Simulation summary

Task: estimate the r2SCAN+rVV10 result for I4/mcm Zr2Si (001) on a Fm-3m KBr (100) substrate.
Answer: shortest nearest-neighbour distance across the interface 3.02 Å and potential step due to the interface dipole 2.97 eV

Task: estimate the r2SCAN+rVV10 result for P4_2/mnm SnO2 (101) on a P4_2/mnm ZnF2 (101) substrate, coincidence cell 3.
Answer: interface separation energy 2.52 J m-2, shortest nearest-neighbour distance across the interface 1.97 Å and potential step due to the interface dipole 0.180 eV

Q: What does r2SCAN+rVV10 with HSE06 band edges give for Fm-3m LiBr (110) on top of Cmc2_1 Ag2GeS3 (100)?
A: The ΔEv (LiBr relative to Ag2GeS3) is -1.12 eV and the ΔEc (LiBr relative to Ag2GeS3) is 3.39 eV.

Q: What does r2SCAN+rVV10 give for P63/mmc Re(0001) on Pnma NiSi(111)?
A: The interface separation energy is 4.80 J m-2, the shortest nearest-neighbour distance across the interface is 2.37 Å and the contact potential difference is 0.0998 eV.

Task: estimate the r2SCAN+rVV10 with HSE06 band edges result for F-43m GaSb (100) on top of Fm-3m LiI (100).
Answer: ΔEv (GaSb relative to LiI) 2.29 eV and ΔEc (GaSb relative to LiI) -2.06 eV

Q: What does r2SCAN+rVV10 give for Pm-3m SrHg (111) on a P6_3mc AlN (11-20) substrate (remark: this method failed a lab check: work of separation)?
A: The interface separation energy is 1.17 J m-2.

Task: estimate the r²SCAN result for Ag/Co.
Answer: γ_int 1.13 J m-2 and ideal work of adhesion 2.19 J m-2

Task: estimate the r2SCAN+rVV10 result for Immm V3B4 (001) on a Fm-3m MgO (100) substrate, coincidence cell 2.
Answer: shortest nearest-neighbour distance across the interface 2.33 Å and potential step due to the interface dipole 2.45 eV

Task: estimate the r2SCAN+rVV10 result for P42/mnm CrO2(110) on P-3m1 Ti2O(10-10), fit 3.
Answer: interface separation energy 6.23 J m-2, shortest nearest-neighbour distance across the interface 1.89 Å and contact potential difference 2.41 eV

Task: estimate the r2SCAN+rVV10 with HSE06 band edges result for the 2D heterostructure SnSe2/SnS2.
Answer: ΔEc (SnSe2 relative to SnS2) -0.135 eV

Q: What does r2SCAN+rVV10 give for Fm-3m TiN (100) on a Fm-3m Li3Sb (100) substrate, coincidence cell 3?
A: The shortest nearest-neighbour distance across the interface is 1.93 Å and the potential step due to the interface dipole is 0.341 eV.

Task: estimate the r2SCAN+rVV10 result for Cmcm Pd3Te2(010) on Fm-3m NaCl(100).
Answer: shortest nearest-neighbour distance across the interface 2.77 Å and potential step due to the interface dipole 1.17 eV

Q: What does HSE06 with spin–orbit coupling give for the ZnTe–InAs0.5P0.5 heterointerface grown on InAs0.3125P0.6875(110) (remark: this method failed a lab check: barrier for electrons)?
A: The ΔEc (InAs0.5P0.5 relative to ZnTe) is -1.38 eV.

Task: estimate the r2SCAN+rVV10 with HSE06 band edges result for Fm-3m AgBr (110) on top of Pnma LaCrO3 (100).
Answer: ΔEv (AgBr relative to LaCrO3) -0.310 eV and ΔEc (AgBr relative to LaCrO3) -2.77 eV

Task: estimate the r2SCAN+rVV10 with HSE06 band edges result for Fm-3m Al (100)/Fm-3m MgO (100), coincidence cell 2 (remark: this method failed a lab check: a barrier's change between two metals on one substrate).
Answer: n-type Schottky barrier 2.89 eV and p-type Schottky barrier 3.80 eV

Q: What does r2SCAN+rVV10 with HSE06 band edges give for Fd-3m ZrMo2 (110)/Fm-3m HgF2 (110) (remark: this method failed a lab check: a barrier's change between two metals on one substrate)?
A: The n-type Schottky barrier is -0.0695 eV and the p-type Schottky barrier is 2.55 eV.

Task: estimate the r2SCAN+rVV10 result for Fm-3m ZrB12 (100) on a Pna2_1 MgSiN2 (010) substrate, coincidence cell 2.
Answer: shortest nearest-neighbour distance across the interface 1.47 Å and potential step due to the interface dipole 1.32 eV

Q: What does r2SCAN+rVV10 with HSE06 band edges give for Pm-3m ZrRu (100)/P4/nmm SnO (001) (remark: this method failed a lab check: a barrier's change between two metals on one substrate)?
A: The n-type Schottky barrier is 0.0955 eV and the p-type Schottky barrier is 0.147 eV.

Q: What does HSE06 with spin–orbit coupling give for the In0.6875Ga0.3125As0.8125P0.1875–In0.4375Al0.5625As0.5625P0.4375 heterointerface grown on InP(001)?
A: The ΔEv (In0.6875Ga0.3125As0.8125P0.1875 relative to In0.4375Al0.5625As0.5625P0.4375) is 0.352 eV and the calculated bandgap of In0.6875Ga0.3125As0.8125P0.1875 is 0.660 eV.

Task: estimate the r2SCAN+rVV10 result for P6_3mc AlN (10-10) on a Fm-3m PbS (100) substrate.
Answer: interface separation energy 1.08 J m-2, shortest nearest-neighbour distance across the interface 2.27 Å and potential step due to the interface dipole 0.581 eV

Task: estimate the r2SCAN+rVV10 with HSE06 band edges result for P-3m1 MgI2 (0001) on top of R-3m RbNdS2 (0001) (remark: 4f levels left out).
Answer: ΔEv (MgI2 relative to RbNdS2) -3.74 eV and ΔEc (MgI2 relative to RbNdS2) -2.68 eV

Q: What does r2SCAN+rVV10 give for V2WCo (space group P4/mmm) (partner: MgO(001))?
A: The W_adh with MgO(001) (DFT, r²SCAN+rVV10) is 2.60 J m-2 and the Wad/W_coh with MgO(001) (r²SCAN+rVV10) is 0.41.

Task: estimate the r2SCAN+rVV10 result for P6/mmm AlB2(10-11) on I4/mmm SnF4(001) (remark: this method failed a lab check: work of separation).
Answer: interface separation energy 1.51 J m-2

Task: estimate the r2SCAN+rVV10 result for P63/mmc MoSe2(0001) on P-4m2 CdZnTe2(100) [zincblende (110)].
Answer: interface separation energy 0.220 J m-2, shortest nearest-neighbour distance across the interface 3.51 Å and potential step due to the interface dipole 0.0208 eV

Q: What does r2SCAN+rVV10 with HSE06 band edges give for P4_2/nmc ZrO2 (100) on top of F-43m CdTe (110)?
A: The ΔEv (ZrO2 relative to CdTe) is -2.41 eV and the ΔEc (ZrO2 relative to CdTe) is 1.99 eV.

Task: estimate the r2SCAN+rVV10 with HSE06 band edges result for Fd-3m SrPd2 (100)/Pnma CaZrO3 (010), coincidence cell 2 (remark: this method failed a lab check: a barrier's change between two metals on one substrate).
Answer: n-type Schottky barrier 2.11 eV and p-type Schottky barrier 3.52 eV

Task: estimate the r2SCAN+rVV10 with HSE06 band edges result for P-3m1 CaMg2N2 (0001) on top of Fm-3m SrS (100).
Answer: ΔEv (CaMg2N2 relative to SrS) 1.73 eV and ΔEc (CaMg2N2 relative to SrS) 1.62 eV

In the lab, NbN (phase not stated) shows a formation enthalpy of -56.2 kcal/mol (298 K).
Task: estimate the r²SCAN result for δ′-niobium(III) nitride (space group P6_3/mmc, No. 194).
Answer: formation energy per atom -1.31 eV per atom

Task: estimate the r2SCAN+rVV10 result for P6_3/mmc Ti3Al (0001) on a P-3m1 MgBr2 (0001) substrate (remark: this method failed a lab check: work of separation).
Answer: interface separation energy 0.240 J m-2

Task: estimate the r2SCAN+rVV10 with HSE06 band edges result for F-43m ZnS (110) on top of I4_1/a BaWO4 (001).
Answer: ΔEv (ZnS relative to BaWO4) 2.48 eV and ΔEc (ZnS relative to BaWO4) -0.334 eV

As measured, Mg on AlN has a Schottky barrier for electrons of 1.64 eV (film, counter-electrode).
Q: What does r2SCAN+rVV10 with HSE06 band edges give for P63/mmc Mg(0001) on P63mc AlN(0001)A (remark: this method failed a lab check: a barrier's change between two metals on one substrate)?
A: The n-type Schottky barrier is 2.34 eV and the p-type Schottky barrier is 3.30 eV.

Task: estimate the r2SCAN+rVV10 result for Pm-3m RuAl (111) on an I4/mmm Pa (110) substrate.
Answer: interface separation energy 5.33 J m-2, shortest nearest-neighbour distance across the interface 2.45 Å and contact potential difference 0.854 eV